First-principles data

Calculations on TiHfGe (P4/nmm) with hybrid DFT (HSE06) (remark: doubtful: it includes the strain energy of another functional's geometry) yield an enthalpy of formation of -0.75 eV/atom.